First-principles data

## MgCdCl2 (space group C2/m)
optB86b-vdW results
calculated direct band gap: 1.151 eV

## ZrS2 (space group Pca21)
r²SCAN0 results
calculated direct band gap: 2.908 eV